rhombohedral Cr1 V4 (No. 166) by DFT-r2SCAN -> nearest neighbours (V–Cr) 2.46 Å
LaSc4 (I4/m) by DFT-r2SCAN -> nearest neighbours (Sc–Sc) 3.24 Å, nearest neighbours (La–Sc) 3.33 Å